Calculated properties

Task: estimate the DFT (PBE) result for ordered In0.75Ga0.25Sb [Cm, no. 8].
Answer: Debye temperature from elastic wave velocities 197.7 K

Task: estimate the DFT (PBE) result for a (001) film of NiCu4 (about 11 Å thick ({311} on the underlying cubic axes), with Fe for the outermost Cu).
Answer: net magnetization 0.67 Bohr magnetons per atom